Sn3Ge2Se10 (C2/m), sheet, 1 layer / rVV10 / electron affinity 5.8 eV
RbAgO$_{2}$(100) slab (Cmcm), 7.0 Å thick film / PBEsol / electron affinity 3.5 eV
wurtzite zinc sulfide (P6$_{3}$mc), Ta incorporated on the Zn sublattice, substitution level 1/18 / r2SCAN / lattice constant a 3.831 Å / lattice constant c 6.259 Å / mean distance from the doped site to its 4 nearest neighbours 2.426 Å / change in volume per atom 1.525 %
Au$_{3}$CuIn(001) slab (P2$_{1}$/c), 12.5 Å thick film / PBEsol (remark: doubtful) / density of states within about 0.2 eV of the Fermi level 0.295 states/eV per atom
BaCa$_{3}$Sb$_{2}$O (I4mm) / MACE-MPA-0 (machine-learned potential) / shear modulus (Hill average) 24.62 GPa / Young's modulus (Hill average) 61.29 GPa / elastic constant C11 78.61 GPa / elastic constant C12 30.91 GPa / elastic constant C13 20.89 GPa / elastic constant C33 61.91 GPa
MoSn$_{4}$S$_{10}$ (C2/m), sheet, 1 ML / HSE06 (remark: doubtful) / electron affinity 6.3 eV
KEuSiS4 (P21/m), neutral Si vacancy, 28-atom cell, from the pure elements / optPBE-vdW (remark: doubtful: it includes the strain energy of another functional's geometry) / formation energy 3.5 eV
K2PtCl6-type potassium hexachlorotitanate(111) slab, 16.9 Å thick film / SevenNet-l3i5 (machine-learned potential) / surface energy 0.0 J/m2
SrScCuSeTe$_{2}$(110) slab (Cmcm), 4.0 Å thick film / TM / calculated smallest direct gap 0.839 eV
MgZn$_{6}$O$_{7}$ (R3m) / PBEsol+D3 / calculated widest gap near the Fermi level 0.965 eV / calculated gap between filled and empty levels 0.965 eV
Ti$_{2}$AlN (P6$_{3}$/mmc), Si incorporated on the Al sublattice, with 25% silicon / LDA (VWN) / density of states within about 0.4 eV of the Fermi level 0.451 states/eV per atom
Mo$_{8}$P$_{5}$ (Pm) / HISS / density of states within about 0.4 eV of the Fermi level 0.379 states/eV per atom
NaSO$_{4}$(001) slab (P$\bar{1}$), 17.3 Å thick film / HSE06 / ionization potential 8.5 eV
ZrTa$_{4}$C$_{5}$ (I4/mmm), neutral Ta vacancy (site 1 of 2), supercell size: 50 atoms, reference: pure elements / HSE06 (remark: doubtful: it includes the strain energy of another functional's geometry) / formation energy 4.8 eV
Y2S3 (Pnma), (010) surface, 3.8 Å film / PBEsol / electron affinity 3.8 eV
Zr$_{2}$AlN (R$\bar{3}$m) / r2SCAN / density of states within about 0.4 eV of the Fermi level 0.375 states/eV per atom
Zr$_{2}$TiN (P6$_{3}$/mmc) / PBEsol / density of states within about 0.2 eV of the Fermi level 0.945 states/eV per atom / shear modulus (Hill average) 69.52 GPa / Young's modulus (Hill average) 179.1 GPa / elastic constant C11 255.8 GPa / elastic constant C12 113.4 GPa / elastic constant C13 69.64 GPa
ScHfN(11$\bar{2}$0) slab (P3m1), 8.0 Å thick film / HSE06 / density of states within about 0.2 eV of the Fermi level 0.541 states/eV per atom
ScInS$_{3}$, sheet / SCAN / ionization potential 6.8 eV
Pt$_{2}$S$_{2}$SeTe (P3m1), Cl incorporated on the Te sublattice (site 2 of 2), substitution level 1/6 / r2SCAN+D3(BJ) / substitution energy 0.0 eV
Na$_{6}$AsPS$_{8}$ (Pm) / N12 (remark: doubtful) / electron effective mass 2.35 m_e
Cu$_{8}$Al, (100) film, thickness ≈ 8 Å, indexed as {110} in the underlying cubic cell, Co substituted for the outermost Cu / PBEsol / magnetic moment 0.5 μB/atom
AgCrP2S6 (P2/c), sheet, 1 layer / r2SCAN+rVV10 (remark: not the ground state; doubtful) / hole mass (harmonic mean over directions) 2.718 m_e
TiPtGe$_{2}$(110) slab (Pmc2$_{1}$), 8.9 Å thick film / r2SCAN+rVV10 (remark: doubtful: the cells may differ in a second way, such as a distortion that only some of them made, so their differences needn't come from the stated change) / work function 4.5 eV